Calculated properties

We ran HSE06 on YAu3Ga2 (C2/m) and found that its N(E) within ~0.4 eV of EF is 0.283 states/eV per atom.

We ran BEEF-vdW on Ir replacing Co (next to 5 Co, 8 Fe and 1 Ni) in Fe6Co4PtNi (Amm2) (1 out of 12) and found that its N(E) within ~0.4 eV of EF is 0.920 states/eV per atom, its spin polarisation of the electronic states near the Fermi level is -61.21 % and its largest atomic spin magnetic moment is 2.730 Bohr magnetons.

We ran r2SCAN on Bi replacing Ge (next to 2 Ge, 5 Hf and 4 Mo) in Hf5Mo5Ge6 (P321) (1 out of 12) (remark: doubtful: the average over energy may be far from the value at the Fermi level itself, and can even change the other way) and found that its N(E) within ~0.4 eV of EF is 0.622 states/eV per atom.

When Cu replacing Mg in MgZrSb2 (P-3m1) (1 out of 9) is calculated with r2SCAN, the N(E) within ~0.4 eV of EF is 0.300 states/eV per atom.

When La8As4PSe3 (R-3m) is calculated with PBEsol, the N(E) within ~0.4 eV of EF is 0.352 states/eV per atom.

We ran LDA on AuAg2Sn (P4/mmm) and found that its N(E) within ~0.4 eV of EF is 0.308 states/eV per atom.

When Ru3Co3Ge2Si4 (Amm2) is calculated with PBEsol, the N(E) within ~0.4 eV of EF is 0.554 states/eV per atom, the spin polarisation of the electronic states near the Fermi level is 1.39 % and the largest atomic spin magnetic moment is 0.694 Bohr magnetons.

We ran r2SCAN on a neutral vacant N site in Sr3FeN3 (P6_3/m) (28-atom host supercell) and found that its N(E) within ~0.4 eV of EF is 0.189 states/eV per atom, its spin polarisation of the electronic states near the Fermi level is -7.87 %, its total magnetization of the cell is 0.947 Bohr magnetons and its largest atomic spin magnetic moment is 2.595 Bohr magnetons.

When a neutral vacant Nb site in ZrNbTe4 (C2/m) (36-atom host supercell) is calculated with r2SCAN+D3(BJ), the N(E) within ~0.4 eV of EF is 0.480 states/eV per atom.

We ran LAK on FeRh2Al3 (P4/mmm) and found that its N(E) within ~0.4 eV of EF is 0.345 states/eV per atom.

When As replacing Si (site 2 of 5) in Ge6Si5C (Pm) (1 out of 10) is calculated with r2SCAN, the N(E) within ~0.4 eV of EF is 0.133 states/eV per atom.

We ran PBEsol on SiGe (R3) and found that its N(E) within ~0.4 eV of EF is 0.194 states/eV per atom.

When Hf3Cu4SiGe (P-6) is calculated with LDA, the N(E) within ~0.4 eV of EF is 0.343 states/eV per atom.

We ran r2SCAN+SOC on Ta3Ru4Al (P4/mmm) and found that its N(E) within ~0.4 eV of EF is 0.522 states/eV per atom.

When a neutral vacant Te site (site 3 of 3) in Ba2AlTe4 (P2_1/m) (28-atom host supercell) is calculated with vdW-DF3-opt2 (remark: doubtful: the cells may differ in a second way, such as a distortion that only some of them made, so their differences needn't come from the stated change), the N(E) within ~0.4 eV of EF is 0.022 states/eV per atom.

We ran HSE06 on Ti4AlSiC2 (P-6m2) and found that its N(E) within ~0.4 eV of EF is 0.298 states/eV per atom.